DFT results

formula & symmetry & system & lab value & method & remark & net moment [μB/atom] \\
\hline
Cs$_2$VF$_4$ & I4/mmm, #139 & (001) surface, slab thickness = 14.6 Å & - & r2SCAN+D3(BJ)-ATM & not the ground state & 0.43 \\
Mn$_2$CoNi & I$\bar{4}$m2, #119 & (100) surface, slab thickness = 5.2 Å & - & HSE06 hybrid DFT & doubtful: the run may have ended in a false, metastable or unconverged electronic or spin state & 2.47 \\
La$_2$Ni$_2$FeRuAl$_4$ & P$\bar{4}$m2, #115 & - & - & DFT (PBEsol) & - & 0.14 \\
Hf2Fe3Sn & P63/mmc & - & - & DFT (PBEsol) & - & 0.67 \\
Sr$_2$CuFeO$_3$S & P4/nmm, #129 & - & - & HSE06 hybrid DFT & doubtful: a reported test of magnetic order or of stability may not show what is said of it & 0.62 \\
BaYCo$_4$P$_4$ & P4/mmm, #123 & (101) surface, slab thickness = 3.5 Å & - & DFT (PBEsol) & doubtful & 0.25 \\
Fe$_3$SnGe & - & (10$\bar{1}$1)-cut slab, slab thickness of about 8 Å, surface indexed in the ordered cell & - & mBEEF & - & 1.33 \\
V$_2$Cr$_2$GaSe$_8$ & Imm2, #44 & (110) surface, slab thickness = 5.0 Å & - & r2SCAN meta-GGA & - & 0.69 \\
Sc$_2$MnRh$_3$ & Cmmm, #65 & (100) surface, slab thickness = 8.7 Å & - & HSEsol & - & 0.80 \\
VRhAs & - & (100) film, about 12 Å thick & - & optB88-vdW & - & 0.11 \\
GdCo$_2$B$_2$ & I4/mmm, #139 & - & saturation moment per atom 1.4 μB (single crystal) & PBEsol+U & - & 1.42 \\
FeRh2In & Fm-3m & (110) surface, 4.4 Å film & - & r2SCAN meta-GGA & - & 1.13 \\
YFeSi & P4/nmm, #129 & (100) surface, slab thickness = 10.0 Å & - & AM05 & - & 0.24 \\
nickel(II) metavanadate (NiV$_2$O$_6$) & Amm2, #38 & - & - & DFT (PBEsol) & - & 0.22 \\
Sr2Ni3 & - & (100) film, about 8 Å thick, with Ca for the outermost Sr & - & r2SCAN meta-GGA & - & 0.22 \\
EuIn4 & - & (110) film, about 9 Å thick & - & r2SCAN+SOC & - & 1.44 \\
Ag$_3$Co$_3$Al$_2$ & Pm, #6 & - & - & HSEsol & - & 0.61 \\
dicobalt boride (Co$_2$B) & I4/mcm, #140 & (100) surface, slab thickness = 9.8 Å & - & DFT (PBEsol) & - & 0.66 \\
EuZn2 & Imma & - & - & r2SCAN meta-GGA & - & 2.42 \\
ScMnGe & P4/nmm, #129 & (100) surface, slab thickness = 9.5 Å & - & HSE06 hybrid DFT & - & 1.04 \\
CoPd$_2$ & C2/m, #12 & (100) surface, slab thickness = 4.8 Å & - & DFT (PBEsol) & - & 0.91 \\
Rh$_6$NiAl$_5$ & Cmmm, #65 & (010) surface, slab thickness = 18.8 Å & - & DFT-LDA & - & 0.08 \\
MnFe$_4$ & Fmmm, #69 & (001) surface, slab thickness = 9.9 Å & - & DFT-LDA & - & 1.92 \\
Co2PtNiCu4 & P3m1 & (11-20) surface, 5.1 Å film & - & optB88-vdW & - & 0.48 \\